Computed values

Q: What does G0W0 from r2SCAN (with r2SCAN's spin-orbit coupling added) give for hexagonal GaPO₄ (No. 180)?
A: The computed lowest direct energy gap at the G0W0 level including spin–orbit interaction is 8.44 eV and the computed G0W0+SOC direct–fundamental gap difference is 0.09 eV.

Q: What does G0W0 from r2SCAN (with r2SCAN's spin-orbit coupling added) give for rhombohedral Zn₃Al₂S₆ (No. 146)?
A: The computed lowest direct energy gap at the G0W0 level including spin–orbit interaction is 4.28 eV and the computed G0W0+SOC direct–fundamental gap difference is 0.00 eV.